Calculated properties

We ran DFT-PBEsol on triclinic ordered Sn0.25Ge0.75S0.25Te0.5Se0.25 (P1) and found that its bulk modulus is 45 GPa.
When monoclinic Sc2YTe4 (C2/m) is calculated with SevenNet-l3i5 (machine-learned potential), the bulk modulus is 41 GPa.
When monoclinic TlLa2NaSe3S (Pm) is calculated with PET-OMat-S (machine-learned potential), the bulk modulus is 33 GPa.
We ran PET-OMAD-S (machine-learned potential) on MgAg5Ga6 (C2/m) and found that its bulk modulus is 77 GPa.
We ran PET-MAD-S 1.6 (machine-learned potential) on Hf5Se4 (I4/m) and found that its bulk modulus is 85 GPa.
We ran MACE-MPA-0 (machine-learned potential) on monoclinic W3TaN4 (C2) and found that its bulk modulus is 345 GPa.
We ran DFT-HSE06 on triclinic MnLiNaI3Br (P1) and found that its bulk modulus is 7 GPa.
We ran PET-OMAD-S (machine-learned potential) on SrYAuS3 (P21/m) and found that its bulk modulus is 55 GPa.
We ran MACE-MPA-0 (machine-learned potential) on Ti2RhN (R-3m) and found that its bulk modulus is 180 GPa.
We ran DFT-PBEsol on tetragonal CoFe7 (I4/mmm) and found that its bulk modulus is 206 GPa.
When monoclinic ordered Mg0.2Zn0.8Se0.8Te0.2 (Cm) is calculated with DFT-PBEsol, the bulk modulus is 58 GPa.
When trigonal Au6Ca2Sb (P-3m1) is calculated with DFT-PBEsol, the bulk modulus is 92 GPa.
When orthorhombic AlW5Ta6 (Immm) is calculated with PET-OMat-S (machine-learned potential), the bulk modulus is 226 GPa.
We ran MACE-MPA-0 (machine-learned potential) on trigonal Mn4NbZr (P-3m1) and found that its bulk modulus is 164 GPa.
We ran DFT-PBEsol on rhombohedral Al3Mo2V2 (R-3m) and found that its bulk modulus is 182 GPa.
We ran MACE-MPA-0 (machine-learned potential) on rhombohedral Cr2Ti5C2N5 (R3m) and found that its bulk modulus is 246 GPa.